DFT results

* Ca2ZrPdO6 (space group Fm-3m): MACE-MPA-0 (machine-learned potential) (remark: without LO-TO splitting) highest zone-center phonon 803 cm⁻¹
* WIr2Co (space group Ama2): SevenNet-0 (machine-learned potential) (remark: without LO-TO splitting) highest zone-center phonon 198 cm⁻¹
* NbMoRuCo3 (space group R3m): PET-OMat-S (machine-learned potential) (remark: without LO-TO splitting) highest zone-center phonon 356 cm⁻¹
* Fe3Ir2PdNi6 (space group Pmm2): MACE-MPA-0 (machine-learned potential) (remark: without LO-TO splitting) highest zone-center phonon 250 cm⁻¹